{"compound": "HgCd3S2Se2", "space_group": "P3m1", "method": "PBEsol", "remark": "without LO-TO splitting", "highest optical phonon frequency at Γ [cm^-1]": 284}
{"compound": "zinc-blende GaP", "space_group": "F-43m", "system": "-2% biaxial strain in the (001) plane", "method": "PET-OMat-S (machine-learned potential)", "softest optical mode frequency at q = 0 (negative if unstable) [cm^-1]": 353.9}
{"compound": "ZnTe", "space_group": "F-43m", "system": "-3% uniaxial strain along [110]", "method": "PBE", "softest optical mode frequency at q = 0 (negative if unstable) [cm^-1]": 169.2}
{"compound": "Ga2PSb", "space_group": "P4/mmm", "system": "on the lattice of In2PSb", "method": "LDA", "electronic density of states near the Fermi level (within about 0.2 eV) [states/eV per atom]": 0.655, "mean carrier speed at the Fermi energy [10⁵ m/s]": 7.366}
{"compound": "AuCuSn2", "space_group": "Pnnm, orthorhombic", "method": "TPSS", "electronic density of states near the Fermi level (within about 0.2 eV) [states/eV per atom]": 0.322}
{"compound": "WSSe", "space_group": "P3m1, trigonal", "method": "PBE+D3(BJ)", "total energy with respect to the P63mc-ordered phase [meV per atom]": 4.143}
{"compound": "AgNiAsCl", "space_group": "R3m, rhombohedral", "method": "PBE+rVV10L", "atomic volume [Å³/atom]": 18}
{"compound": "Sc4Te2Se", "space_group": "R-3m", "method": "PET-OMAD-S (machine-learned potential)", "atomic volume [Å³/atom]": 23}
{"compound": "2H-Ag", "method": "GFN1-xTB (tight binding)", "structural energy difference ΔE relative to the fcc phase [meV per atom]": 0.45}
{"compound": "La2RuAlO6", "space_group": "I4/m, tetragonal", "system": "uniaxially strained by -2.4% along [001]", "method": "PBE", "net spin moment [μB/atom]": 0.1}
{"compound": "TiSi3C4", "space_group": "P3m1, trigonal", "method": "LDA", "ΔEf [eV per atom]": -0.2}
{"compound": "Si5C4Ge", "space_group": "Imm2", "system": "-1% uniaxial strain along [010]", "method": "PBEsol", "electronic density of states near the Fermi level (within about 0.2 eV) [states/eV per atom]": 0.091, "elastic strain energy [meV per atom]": 1.024, "uniaxial normal stress (compression negative) [GPa]": -2.527}
{"compound": "orthorhombic RbH2PO4", "space_group": "Fdd2", "method": "MACE-MPA-0 (machine-learned potential)", "energy relative to the P21/c phase [meV per atom]": -2.36}
{"compound": "AuAlSe2", "space_group": "P3m1, trigonal", "method": "PBE", "electronic density of states near the Fermi level (within about 0.2 eV) [states/eV per atom]": 0.180, "mean carrier speed at the Fermi energy [10⁵ m/s]": 3.395}
{"compound": "Zr4CrC2N3", "space_group": "I4/mmm, tetragonal", "system": "at the lattice parameters of Zr4TiC2N3", "method": "LDA (VWN)", "net spin moment [μB/atom]": 0.3}
{"compound": "CaFe2HfO6", "space_group": "R32, rhombohedral", "system": "at 3 gigapascals", "method": "PBEsol", "relative change in volume ΔV/V0 [%]": -1.782}